{"compound": "TbErI₆", "space_group": "C2", "method": "HSE", "remark": "4f levels left out", "calculated Eg^dir [eV]": 3.55, "calculated band gap with SOC [eV]": 3.23, "calculated minimum direct band gap with spin-orbit coupling [eV]": 3.41}
{"compound": "Ca₆FeN₅", "space_group": "P6₃/mcm", "method": "HSE", "calculated energy gap [eV]": 1.5}
{"compound": "KUCl₄", "space_group": "C2/c", "method": "r2SCAN+U", "centre of gravity of the occupied Cl 3p states with respect to the top of the valence band [eV]": -3.64}
{"compound": "AlGeTe", "space_group": "R-3m", "method": "r2SCAN+rVV10", "electron effective mass m* [m_0]": 0.10}
{"compound": "SrPd₄AlSn₂", "space_group": "R-3m", "method": "r²SCAN", "worst-axis ρ0λ [×10⁻¹⁶ Ω m²]": 22.7}
{"compound": "MnS₆Br₂", "space_group": "C2/m", "method": "r2SCAN+rVV10", "volume [Å³ per atom]": 24}
{"compound": "Ca2Ir2GeSi", "space_group": "P4mm", "method": "r²SCAN", "avg. Im ε_inter for λ from 800 to 2500 nm": 11}
{"compound": "ZrV(PO₄)₃", "space_group": "R3c", "method": "r²SCAN", "calculated Eg^dir [eV]": 1.64}
{"compound": "CuAu₂InO₆", "space_group": "C2/c", "method": "r2SCAN+rVV10", "electron effective mass along a direction 2° from [101] [m_0]": 1.1, "electron m* (∥ b) [m_0]": 1.3, "effective mass of electrons at an angle of 23° to the crystallographic c axis [m_0]": 19}
{"compound": "TiTa₈", "space_group": "I4/mmm", "method": "r²SCAN", "remark": "metallic, and in good metals electrons carry most of the heat", "bulk modulus divided by modulus of rigidity": 3.58, "longitudinal wave velocity [km s⁻¹]": 4.07, "shear sound velocity [km s⁻¹]": 1.84, "average speed of sound [km s⁻¹]": 2.07, "Debye temperature θD [K]": 236, "κph,min [W/m-K]": 0.63}
{"compound": "AgAu₃", "space_group": "Cmmm", "method": "r²SCAN", "mean Bader basin volume V_Bader of Ag [Å^3]": 15.5, "mean Bader basin volume V_Bader of Au [Å^3]": 18.1}
{"compound": "CsZnPO₄", "space_group": "Pnma", "method": "r2SCAN + SOC", "band gap Eg including spin-orbit coupling (r2SCAN) [eV]": 4.78}